Computed values

Formula & Case & Method & Remark & Result \\
\hline
V_As + F near the Al$_{2}$O$_{3}$/In$_{0.5}$Ga$_{0.5}$As(001) interface with cation termination & distance into In$_{0.5}$Ga$_{0.5}$As from interface 1: 2.0 Å (upper cation-terminated (001) face of In$_{0.5}$Ga$_{0.5}$As, Al$_{2}$O$_{3}$ overlayer) & HSE & one site in one model; this method missed its lab check & isotropic 69Ga hyperfine parameter at the most spin-polarized atom in charge state -1 1624.8 MHz \\
near-interface V_O–H defect in the a-SiO$_{2}$/β-Ga$_{2}$O$_{3}$(-201) stack & distance into β-Ga$_{2}$O$_{3}$ from interface 1: 1.0 Å & HSE & one site in one model; the passivant doesn't stay bonded at the defect; the defect moves or rebonds away from this site; this method missed its lab check & isotropic 69Ga hyperfine parameter at the most spin-polarized atom in charge state +2 5567.2 MHz \\